First-principles data

According to DFT (PBEsol), a (001)-oriented HfO2 surface (space group Pbca, #61) (10.1 Å film) has a mean distance to the nearest neighbour of 2.046 Å, a distance between the film's outermost nuclei of 9.318 Å and a shortest distance between two atoms of 1.965 Å.
According to DFT (PBEsol), the (100) surface of rutile SnO2 (space group P42/mnm) (7.2 Å film) has a mean distance to the nearest neighbour of 2.024 Å, a distance between the film's outermost nuclei of 6.869 Å and a shortest distance between two atoms of 2.005 Å.
According to DFT (PBE), a (100)-oriented Pd2YSb2 surface (space group P4/nmm, #129) (4.5 Å film) has a mean distance to the nearest neighbour of 2.713 Å, a distance between the film's outermost nuclei of 3.227 Å and a shortest distance between two atoms of 2.672 Å.
At the DFT (PBEsol) level, a (11-20)-oriented MnAsO3 surface (space group R3m, #160) (10.9 Å film) shows a mean distance to the nearest neighbour of 1.853 Å, a distance between the film's outermost nuclei of 10.57 Å and a shortest distance between two atoms of 1.785 Å.
According to DFT (PBEsol), a (10-10)-oriented hcp Hf surface (13.7 Å film) has a mean distance to the nearest neighbour of 3.063 Å, a distance between the film's outermost nuclei of 11.67 Å and a shortest distance between two atoms of 3.047 Å.
At the DFT (PBE) level, a (010)-oriented NaNO2 surface (space group Imm2, #44) (5.5 Å film) shows a mean distance to the nearest neighbour of 1.536 Å, a distance between the film's outermost nuclei of 4.819 Å and a shortest distance between two atoms of 1.244 Å.
At the DFT (PBE) level, a (11-20)-oriented NbTiCN surface (space group R3m, #160) (4.6 Å film) shows a mean distance to the nearest neighbour of 2.089 Å, a distance between the film's outermost nuclei of 3.186 Å and a shortest distance between two atoms of 2.034 Å.
At the rVV10 level, an isolated sheet of MoWTe4 (space group Cm, #8) (2 layers) shows a mean distance to the nearest neighbour of 2.765 Å, a height between the outermost atoms of 10.80 Å and a mean spacing of the layers of 7.142 Å.